Simulation summary

* monoclinic VSn2Se4Te2 [#12]: TPSS (remark: not the ground state) computed band gap 0.00 eV
* tetragonal Zn2SSe [#115], +0.8% (001) biaxial strain: LAK energy relative to the unstrained structure 0.513 meV/atom, avg. in-plane stress (+ = tension) 0.374 GPa